Calculations on double perovskite Bi₂NiMnO₆ (space group P2₁/c, #14) with r2SCAN+U yield a per cent change in a-axis length for a unit-cell volume change of 1 per cent of 0.11, a relative change in lattice constant b (%) for a volume expansion of 1% of 0.60 and a percentage lattice strain Δc/c at 1% volume dilatation of 0.31. Calculations on Nd(HCO2)3 (space group R3m) with DFT (r2SCAN) yield a refractive index for light polarized perpendicular to the c axis of 1.716 and a refractive index for light polarized along the c axis of 1.700. With DFT (r2SCAN), we obtain for V₂O₃(SeO₄)₂ (space group C2/c, #15) (300 K) a lattice contribution to the thermal conductivity along a within one grain of size 100 nm of 2.5 W m-1 K-1, a lattice thermal conductivity along the b axis within a single 100 nm grain of 2.0 W m-1 K-1 and an intragranular κ_lat along the c axis (grain size 100 nm) of 2.0 W m-1 K-1. Calculations on PtIn7GeO8 (space group F-43m) with DFT (r2SCAN) yield a heat of formation of -1.53 eV atom⁻¹.